compound & symmetry & case & method & remark & result \\
\hline
HfO₂ (hafnia) & No. 29 & N replacing O (N_{O}), at the 4a Wyckoff position with 3 Hf + 1 O neighbours, average distance 2.21 Å & DD-RSH-CAM & - & distance from the N atom to its nearest neighbour, O (charge +2) 1.39 Å; displacement of the N atom from the lattice site (charge +2) 1.01 Å; distance from the N atom to its nearest neighbour, O (charge +1) 1.51 Å; displacement of the N atom from the lattice site (charge +1) 0.35 Å; distance from the N atom to its nearest neighbour, Hf (charge 0) 2.10 Å; displacement of the N atom from the lattice site (charge 0) 0.02 Å \\
B4 zinc(II) oxide & - & interstitial N atom (Nᵢ) & HSE06 & this charge state isn't settled & distance from the N atom to its nearest neighbour, O (charge +3) 1.24 Å; distance from the N atom to its nearest neighbour, O (charge +1) 1.24 Å; distance from the N atom to its nearest neighbour, O (charge 0) 1.35 Å \\
ferroelectric lithium tantalate & No. 161 & N replacing O (N_{O}) & r2SCAN & - & distance from the N atom to its nearest neighbour, O (charge +5) 1.27 Å; displacement of the N atom from the lattice site (charge +5) 1.48 Å; distance from the N atom to its nearest neighbour, O (charge +4) 1.36 Å; displacement of the N atom from the lattice site (charge +4) 1.52 Å; distance from the N atom to its nearest neighbour, O (charge +2) 1.36 Å; displacement of the N atom from the lattice site (charge +2) 0.66 Å \\
ZrO2 & P42/nmc & interstitial N & DD-RSH-CAM & this charge state isn't settled & distance from the N atom to its nearest neighbour, O (charge +3) 1.21 Å; distance from the N atom to its nearest neighbour, O (charge +1) 1.41 Å; distance from the N atom to its nearest neighbour, O (charge -1) 1.45 Å \\